When Ga3CuP2Se2 [P-4m2] is calculated with PBEsol, the formation energy is -0.43 eV atom⁻¹.